Simulation summary

r2SCAN+rVV10 gives a neutral Te vacancy in Sn3GeTe4 [R3m] (site 9b at 0.16 0.84 0.52, Te-rich) a formation enthalpy of 2.05 eV.

r2SCAN+U gives a neutral vacant La site (Va_La) in La₂Mo₂O₇ [No. 58] (La-rich chemical potentials) a formation enthalpy of 7.83 eV.

DFT (r2SCAN) gives a neutral vacant S site (Va_S) in Ta₃S₅ [No. 1] (under S-rich growth conditions, 1a site at x = 0.9, y = 0.55, z = 0.3) a formation enthalpy of 3.28 eV.

DFT (r2SCAN) gives a neutral Sb vacancy in NdOs4Sb12 [Im-3] (Sb-rich) a formation enthalpy of 2.68 eV.

DFT (r2SCAN) gives a neutral Ca vacancy in CaAl2O4 [P21/m] (Ca-rich) a formation enthalpy of 9.82 eV.

DFT (r2SCAN) gives a neutral Sc vacancy in half-Heusler ScAuSn [F-43m] (Sc-rich) a formation enthalpy of 3.09 eV.

r2SCAN+rVV10 predicts that a neutral Se vacancy in WMoSe4 [P-6m2] (site 2g at 0 0 0.37, Se-rich) has a formation enthalpy of 3.03 eV.

DFT (r2SCAN) predicts that a neutral vacant Ni site (Va_Ni) in MgNi₆Ga₅ [No. 65] (Wyck. 4l, x/a = 0, y/b = 0.5, z/c = 0.27, Ni-rich chemical potential limit) has a formation enthalpy of 0.24 eV.